compound & space group & case & method & result \\
\hline
PbZnS$_{2}$ & P3m1, No. 156 & - & r²SCAN+rVV10 & crystal density 5.440 g/cc; mean nearest-neighbour distance 2.449 angstrom; unit-cell edge length a 3.878 angstrom; lattice parameter c 7.890 angstrom; average nearest-neighbor distance at the 4-coordinate Zn site 2.353 angstrom \\
Nb6CoCu & Pm-3 & +0.8% uniaxial strain along [001] & DFT-r2SCAN & crystal density 8.595 g/cc; mean nearest-neighbour distance 2.590 angstrom; shortest Nb–neighbor distance in the first coordination shell 2.500 angstrom; maximum distance from Nb to its first-shell neighbors 3.124 angstrom; strain averaged over the two transverse directions -0.171 % \\
NbW$_{3}$AlN$_{5}$ & P3m1, No. 156 & - & DFT-PBE & crystal density 12.06 g/cc; mean nearest-neighbour distance 2.168 angstrom; unit-cell edge length a 2.880 angstrom; lattice parameter c 14.21 angstrom; average nearest-neighbor distance at the 6-coordinate Al site 2.132 angstrom \\
HCdSCl & P6$_{3}$mc, No. 186 & - & DFT-PBE & crystal density 3.357 g/cc; mean nearest-neighbour distance 2.040 angstrom; unit-cell edge length a 4.116 angstrom; lattice parameter c 12.20 angstrom; average S-site bond length (first coordination sphere) 1.353 angstrom \\
Cd$_{2}$ZnTe$_{3}$ & P6$_{3}$mc, No. 186 & - & DFT-PBE & crystal density 5.479 g/cc; mean nearest-neighbour distance 2.773 angstrom; unit-cell edge length a 4.563 angstrom; lattice parameter c 22.62 angstrom \\
Sb$_{2}$AlP$_{2}$As & I-4m2, No. 119 & - & DFT-PBEsol & crystal density 4.388 g/cc; mean nearest-neighbour distance 2.522 angstrom; unit-cell edge length a 3.868 angstrom; lattice parameter c 20.61 angstrom; average nearest-neighbor distance at the 4-coordinate Sb site 2.714 angstrom \\
InGaAsSb & P222$_{1}$, No. 17 & - & DFT-PBE & crystal density 5.322 g/cc; mean nearest-neighbour distance 2.625 angstrom \\
GeSnO$_{4}$ & Cmmm, No. 65 & - & DFT-PBE & crystal density 6.335 g/cc; mean nearest-neighbour distance 1.952 angstrom; unit-cell edge length a 6.527 angstrom; b 6.645 angstrom; lattice parameter c 3.087 angstrom; average nearest-neighbor distance at the 6-coordinate Ge site 1.946 angstrom \\
GaAsP$_{2}$S$_{6}$ & P2$_{1}$, No. 4 & - & rev-vdW-DF2 & crystal density 2.988 g/cc; mean nearest-neighbour distance 2.142 angstrom; unit-cell edge length a 6.305 angstrom; b 7.314 angstrom; lattice parameter c 9.621 angstrom; cell angle beta (conventional cell) 91.62 ° \\
Sn$_{2}$CdZnO$_{4}$ & P4/mmm, No. 123 & - & DFT-PBE & crystal density 6.855 g/cc; mean nearest-neighbour distance 2.417 angstrom; unit-cell edge length a 4.901 angstrom; lattice parameter c 4.833 angstrom; average nearest-neighbor distance at the 6-coordinate Sn site 2.439 angstrom \\
Ni$_{3}$Au & Fm-3m, No. 225 & - & DFT-PBE & crystal density 12.13 g/cc; mean nearest-neighbour distance 2.550 angstrom; unit-cell edge length a 5.889 angstrom; average nearest-neighbor distance at the 8-coordinate Au site 2.550 angstrom \\
Cr2NbC3 & P-3m1 & - & DFT-PBE & crystal density 6.746 g/cc; mean nearest-neighbour distance 2.101 angstrom; unit-cell edge length a 3.044 angstrom; lattice parameter c 7.146 angstrom; average nearest-neighbor distance at the 6-coordinate Cr site 2.086 angstrom \\